Computed values

* Ni3GaTe2 (P63/mmc): r2SCAN+rVV10 electrons per atom (filled shells, Ni 3d) 8.9, band centre from the Fermi level (filled shells, Ni 3d) -2.09 eV, electrons per atom (filled shells, Ga 4s) 1.3, band centre from the Fermi level (filled shells, Ga 4s) -7.42 eV, electrons per atom (filled shells, Ga 4p) 2.4, electrons per atom (filled shells, Te 5s) 1.8
* K3La2YSe6 (C2/m): r2SCAN+rVV10 electrons per atom (filled shells, K 3p) 6.0, band centre from the valence band top (filled shells, K 3p) -12.86 eV, electrons per atom (filled shells, La 5d) 1.8, electrons per atom (filled shells, La 4f) 0.2, band centre from the valence band top (filled shells, La 4f) -0.69 eV, electrons per atom (filled shells, Y 4d) 1.7
* Li2SiO3 (Cmc21): r²SCAN electrons per atom (filled shells, Si 3p) 0.9, band centre from the valence band top (filled shells, Si 3p) -4.07 eV, electrons per atom (filled shells, O 2p) 5.2, band centre from the valence band top (filled shells, O 2p) -2.27 eV
* BaSrMgPd (R3m): r2SCAN+rVV10 electrons per atom (filled shells, Ba 5p) 6.0, band centre from the Fermi level (filled shells, Ba 5p) -14.49 eV, electrons per atom (filled shells, Pd 4d) 9.7, band centre from the Fermi level (filled shells, Pd 4d) -3.01 eV